First-principles data

An O atom (bonded to 3 In at 2.07 to 2.08 Å) in amorphous indium gallium zinc oxide with an atomic ratio of In:Ga:Zn = 3:1:1 (quenched sample no. 2, free of defects) was studied in LAK on r²SCAN geometries (remark: such values missed their lab check; a learned potential made the glass), where its ¹⁷O quadrupole coupling constant (C_Q) equals 4.66 MHz. the reaction Cu(P(CH3)3)(acac)* + H* → Cu(P(CH3)3)* + Hacac* on Al-terminated θ-CuAl2(001) (Hacac: acetylacetone (enol), acac: acetylacetonate) was studied in optB88-vdW//rev-vdW-DF2 (remark: this method puts whole depositions too far uphill; a bond is so stretched that an adsorbate may be little more than its pieces), where its surface reaction energy ΔE, each adsorbate in its own cell equals 0.37 eV. Within scalar-relativistic r²SCAN, an isolated neutral Sc–Te atom pair (positive sign corresponds to δ+ on Te, lowest electronic state obtained) is found to have a μ at 0.6 Å separation of -4.06 D, a μ at 0.7 Å separation of -2.63 D, a μ at 0.8 Å separation of -1.97 D, a μ at 0.9 Å separation of -3.99 D, a μ at 1 Å separation of -4.15 D and a μ at 1.1 Å separation of -1.00 D. Within DFT-PBEsol, interstitial chlorine atom at the 1/2⟨110⟩ edge dislocation in Cu in Fm-3m (dislocation with b = 1/2⟨110⟩ lying along ⟨112⟩ in the (111) slip plane, defect–image distance 8.7 Å along the line) (remark: the same calculation in r2SCAN missed its lab check) is found to have an E_b to the dislocation, positive if attractive of 1.95 eV. the gas-phase dissociative ionization e⁻ + ZrCpBr3 → ZrBr3⁺ + Cp + 2 e⁻ was studied in B2GP-PLYP-D3(BJ)//ωB97X-D3(BJ) (remark: not checked against measurements), where its thermodynamic threshold energy at 0 K equals 12.08 eV. an unsupported c-HfO2(111) film (P-43m, 5 cation layers) (after adsorption of 1 HF per 44 Å² on each of the two surfaces) was studied in r²SCAN+rVV10 (remark: not checked against measurements; the film left that phase as it relaxed, and what it became depends on the search), where its cation layer 1 effective coordination number (layers numbered from the surface, mean of top and bottom) equals 6.0, its cation layer 2 effective coordination number (layers numbered from the surface, mean of top and bottom) equals 6.9 and its cation layer 3 effective coordination number (layers numbered from the surface, mean of top and bottom) equals 6.9. Within DFT-PBEsol, the band of the antisymmetric C-H stretch of CH3 bonded to N (the higher in wavenumber of 2 such; one mode per cell) at the reacting site after the step O-Hf(C5H5)(NMe2)2* → O-HfH(C5H5)(NMe2)* + MeN=CH2 (earlier: HfCp(NMe2)3 binds at O-H and loses NMe2 as HNMe2) on α-cristobalite SiO2(101) with 4.9 single silanols per nm² (1.6 nm² cell) (remark: not checked against measurements; the product may have lower forms) is found to have an IR band intensity per simulation cell (electric field along the surface normal) of 6.8 km/mol. Within DFT-r2SCAN, an O atom (bonded to 1 In, 1 Ga and 1 Zn; 2.83 Å from the defect) at interstitial H (charge +1; as a hydroxyl; nearest metals Zn at 2.4 Å, Zn at 2.5 Å, In at 2.6 Å, Ga at 2.9 Å and In at 3.0 Å) in amorphous InGaZnO4 (cooled at 3 K/ps) (remark: not checked against measurements; a learned potential made the glass; includes a lasting rearrangement of the glass; without the cell's charged background, about 0.2 eV higher per unit of positive charge; with the core hole its sign may differ) is found to have an O 1s binding energy shift in the initial-state approximation, relative to the O mean in the pristine film of -0.35 eV and an initial-state chemical shift of the O 1s XPS binding energy from the same atom's defect-free value of -0.09 eV. Within r²SCAN+rVV10, polar o-ZrO2 with 6.25% of the cations replaced by In and 1.56% of the O sites left vacant as compensation ((001) film, 0% epitaxial strain, one Zr30In2O63 SQS supercell) is found to have an ECN(In) of 6.2, an average first-shell bond length of In of 2.185 angstrom, an ECN(Zr) of 6.7, an average first-shell bond length of Zr of 2.144 angstrom, an ECN(O) of 3.4 and an average first-shell bond length of O of 2.145 angstrom. a vdW heterojunction of 1L PtS2 on 1L H-MoTe2 with antiparallel AbA-BaC stacking order (site letters run upward, cations lowercase and anions uppercase, layers constrained to equal in-plane lattice constants) was studied in HSE06 on r²SCAN+rVV10 geometries (remark: not checked against measurements), where its calculated electronic band gap equals 1.0 eV. Within LAK on r²SCAN geometries, an O atom (bonded to 2 In and 1 Ga; 2.78 Å from the defect) at an O vacancy (charge 0; the missing O was bonded to 4 In; nearest metals In at 1.9 Å, In at 2.1 Å, In at 2.2 Å, Ga at 3.3 Å and In at 3.6 Å) in amorphous In-Ga mixed oxide with a molar In-to-Ga ratio of 1:2 (remark: such values missed their lab check; a learned potential made the glass) is found to have a ¹⁷O quadrupole coupling constant (C_Q) of 5.19 MHz. the gas-phase dissociation MoF2(NH2) → MoF(NH2) + F was studied in PBE0-D3(BJ)//ωB97X-D3(BJ) (remark: not checked against measurements), where its BDE(0 K) equals 5.39 eV.